DFT results

1. Si(100)-(2×1) surface with one NH2 and one H per dimer and all NH2 groups aligned on one side of the row, reaction Si-H* + SiMe3(NMe2) → Si-NMe2* + SiHMe3 (SiMe3(NMe2) = (dimethylamino)trimethylsilane), 1.18 nm² supercell: rev-vdW-DF2//r²SCAN+rVV10 (remark: r2SCAN+rVV10 missed its lab check on barriers; a higher saddle may lie on the way; an unconfirmed saddle) activation energy Ea referenced to the adsorbed state 1.46 eV, energy of the transition state with respect to the separated reactants 0.97 eV